CdHg3S4 in P3m1
functional: DFT-PBEsol
remark: doubtful
formation energy from the elements: -0.28 eV atom⁻¹

YLuO3 in P3m1, -3% biaxial strain in the (0001) plane
functional: SCAN
me*: 0.59 m_0

Ta3VO10 in Pm, +1.5% biaxial strain in the (100) plane, other dimensions held
functional: DFT-PBEsol
remark: doubtful
shortest Ta–neighbor distance in the first coordination shell: 1.865 angstrom

Ag4CuNiSn2 in Pm
functional: MACE-MPA-0 (machine-learned potential)
bulk elastic modulus: 82 GPa

Rb2MgC2O6 in R-3m
functional: DFT-PBEsol
remark: doubtful
mh* (harmonic average over directions): 1.778 m_0

L12 TaCo3 in Pm-3m, +1.5% biaxial strain in the (110) plane, other dimensions held
functional: EAM (force field)
total energy per atom referenced to zero strain: 8.706 meV per atom
average in-plane normal stress (+ tensile, − compressive): 7.315 GPa

AuGaAl in R-3m
functional: PET-OMat-S (machine-learned potential)
average volume per atom: 19.1 Å³ per atom

Sc4InN5 in R-3m
functional: DFT-PBEsol
lattice parameter along the a axis: 3.194 angstrom
lattice constant c: 38.80 angstrom
mass per unit volume: 5.300 g/cm³
average nearest-neighbor distance ⟨dNN⟩: 2.241 angstrom